Task: estimate the rev-vdW-DF2 result for the reaction Si(CH3)(N(CH3)2)* → SiN(CH3)2* + CH3* on Mo(110).
Answer: C-Si distance in the transition state (breaking bond) 2.23 Å, magnitude of the transition state's imaginary frequency (rigid slab) 184 cm-1, net Bader charge on the adsorbate in the transition state -0.43 e and zero-point correction to the forward barrier -0.08 eV

Q: What does rev-vdW-DF2 give for the dissociation of adsorbed SiHCH3 into adsorbed CH3 and SiH on the Si-terminated NbSi2(10-12) surface?
A: The C-Si distance in the transition state (breaking bond) is 2.14 Å, the magnitude of the transition state's imaginary frequency (rigid slab) is 226 cm-1, the net Bader charge on the adsorbate in the transition state is -0.39 e and the zero-point correction to the forward barrier is -0.02 eV.

Q: What does rev-vdW-DF2 give for the dissociation of adsorbed SiClCH3 into adsorbed CH3 and adsorbed SiCl on the Ru/Si-terminated (110) surface of CsCl-type RuSi?
A: The C-Si distance in the transition state (breaking bond) is 2.26 Å, the magnitude of the transition state's imaginary frequency (rigid slab) is 187 cm-1, the net Bader charge on the adsorbate in the transition state is -0.05 e and the zero-point correction to the forward barrier is -0.04 eV.

Q: What does rev-vdW-DF2 give for SiI3CH2CHCH2(ads) → CH2CHCH2(ads) + SiI3(ads) on RhSi(011) with Si termination, MnP structure type, axes b < a < c (remark: a reactant or product has no intact minimum)?
A: The C-Si distance in the transition state (breaking bond) is 2.43 Å, the magnitude of the transition state's imaginary frequency (rigid slab) is 204 cm-1, the net Bader charge on the adsorbate in the transition state is -0.82 e and the zero-point correction to the forward barrier is -0.05 eV.

Task: estimate the rev-vdW-DF2 result for the reaction SiCH3* + H* → CH4* + Si* on Si-terminated CoSi2(111).
Answer: C-Si distance in the transition state (breaking bond) 2.17 Å, C-H distance in the transition state (forming bond) 1.38 Å, magnitude of the transition state's imaginary frequency (rigid slab) 1395 cm-1, net Bader charge on the adsorbate in the transition state 0.32 e and zero-point correction to the forward barrier -0.07 eV

Q: What does rev-vdW-DF2 give for the reaction SiC* → C* + Si* on Si-terminated tetragonal MoSi2(112) (remark: the surface itself rearranges)?
A: The C-Si distance in the transition state (breaking bond) is 2.84 Å, the magnitude of the transition state's imaginary frequency (rigid slab) is 142 cm-1, the net Bader charge on the adsorbate in the transition state is -1.78 e and the zero-point correction to the forward barrier is -0.03 eV.

Q: What does rev-vdW-DF2 give for SiH2CH3* → CH3* + SiH2* on Si-terminated tetragonal WSi2(112)?
A: The C-Si distance in the transition state (breaking bond) is 2.08 Å, the magnitude of the transition state's imaginary frequency (rigid slab) is 149 cm-1, the net Bader charge on the adsorbate in the transition state is -0.15 e and the zero-point correction to the forward barrier is -0.03 eV.